Computed values

According to DFT (r2SCAN), scandium phosphide (ScP) (P-6m2, no. 187) (under uniaxial strain of +1.5% in the [11-20] direction) has a lattice parameter c of 3.335 Å, a ρ_calc of 3.185 g/cm3, a mean NN distance of 2.703 Å, a d_min(P–first shell) of 2.703 Å, a maximum first-shell P–neighbour separation r_max of 2.715 Å and an average transverse strain of -0.339 %. In the lab, unstrained ScP (Fm-3m) shows a density of 3.28 g/cm³ (X-ray).
At the HSE06+BSE level, IO6ScSi (P312, no. 149) shows a median of the energy distribution of optical transitions of 5.747 eV.
At the DFT (r2SCAN) level, F2OTa (P4/mmm, no. 123) shows a formation energy per atom of -3.0 eV/atom.
According to optB86b-vdW, ordered Ta0.5Nb0.5Te2 (R3m, no. 160) has a N(E) within ~0.2 eV of EF of 0.733 states/eV per atom.